Computed values

We ran GGA-PBE on B2 LuAu in Pm-3m (-3% biaxial strain in the (111) plane) and found that its density of states within about 0.2 eV of the Fermi level is 0.491 states/eV per atom, its mean Fermi velocity is 7.087 10⁵ m/s, its energy relative to the unstrained cell is 18.90 meV/atom and its mean in-plane stress, positive in tension is -4.673 GPa.
When TiAl2 in Cmmm (+0.75% uniaxial strain along [001]) is calculated with GGA-PBE, the density of states within about 0.2 eV of the Fermi level is 0.444 states/eV per atom, the energy relative to the unstrained cell is 0.427 meV/atom and the uniaxial stress, positive in tension is 1.140 GPa.
When Sr2NbTiO6 in P4/mmm (+1.6% uniaxial strain along [001]) is calculated with GGA-PBE, the density of states within about 0.2 eV of the Fermi level is 0.205 states/eV per atom, the energy relative to the unstrained cell is 2.620 meV/atom and the uniaxial stress, positive in tension is 4.207 GPa.
When MoTaTe₄ in P6̄m2 (+1.2% biaxial strain in the (0001) plane) is calculated with rev-vdW-DF2, the density of states within about 0.2 eV of the Fermi level is 0.539 states/eV per atom, the energy relative to the unstrained cell is 2.948 meV/atom and the mean in-plane stress, positive in tension is 1.599 GPa.
We ran GGA-PBEsol on B2 rhodium aluminide in Pm3̄m and found that its density of states within about 0.2 eV of the Fermi level is 0.266 states/eV per atom and its mean Fermi velocity is 5.735 10⁵ m/s.
We ran GGA-PBE on VMnAs in P4/nmm (+0.75% biaxial strain in the (100) plane) (remark: doubtful: the cells may differ in a second way, such as a distortion that only some of them made, so their differences needn't come from the stated change) and found that its density of states within about 0.2 eV of the Fermi level is 1.085 states/eV per atom, its spin polarisation near the Fermi level is -2.27 % and its largest spin moment on one atom is 2.524 μB.
We ran revPBE on In₂CuCo in P6̄m2 (at 6 GPa) and found that its density of states within about 0.2 eV of the Fermi level is 0.655 states/eV per atom, its spin polarisation near the Fermi level is -25.67 % and its largest spin moment on one atom is 0.818 μB.
When MnSiSb₂ in P3m1 (-1.5% biaxial strain in the (0001) plane) is calculated with r²SCAN, the density of states within about 0.2 eV of the Fermi level is 0.373 states/eV per atom, the mean Fermi velocity is 5.127 10⁵ m/s, the spin polarisation near the Fermi level is -32.12 % and the largest spin moment on one atom is 3.732 μB.
We ran GGA-PBE on FeMn₂CSn in P4/mmm (-1.5% uniaxial strain along [100]) and found that its density of states within about 0.2 eV of the Fermi level is 0.910 states/eV per atom, its spin polarisation near the Fermi level is -21.12 %, its largest spin moment on one atom is 1.323 μB, its energy relative to the unstrained cell is 2.655 meV/atom and its uniaxial stress, positive in tension is -4.983 GPa.
When ReMoS₂Se₂ in P6̄m2 (-0.8% biaxial strain in the (0001) plane) is calculated with PBE+D3(BJ), the density of states within about 0.2 eV of the Fermi level is 0.345 states/eV per atom, the energy relative to the unstrained cell is 1.308 meV/atom and the mean in-plane stress, positive in tension is -1.611 GPa.
We ran GGA-PBE on AgLiH2O2 in Pm and found that its density of states within about 0.2 eV of the Fermi level is 0.024 states/eV per atom.
When molybdenum diphosphide in C2/m (+3.38% shear strain between [010] and [001]) is calculated with GGA-PBE, the density of states within about 0.2 eV of the Fermi level is 0.241 states/eV per atom, the energy relative to the unstrained cell is 4.477 meV/atom and the shear stress is 2.842 GPa.
We ran BLYP on Pd₂YSi₂ in I4/mmm (on the lattice of YNi2Si2) and found that its density of states within about 0.2 eV of the Fermi level is 0.402 states/eV per atom.
We ran GGA-PBEsol on CoVO4 in Cmmm and found that its density of states within about 0.2 eV of the Fermi level is 0.503 states/eV per atom.
We ran WC on SnCoAg₂ in P4/nmm (+3.6% shear strain between [001] and [110]) and found that its density of states within about 0.2 eV of the Fermi level is 0.465 states/eV per atom.
We ran r²SCAN on Hf3CoPd2Ge3 in Amm2 (+2.25% shear strain between [010] and [100]) and found that its density of states within about 0.2 eV of the Fermi level is 0.553 states/eV per atom.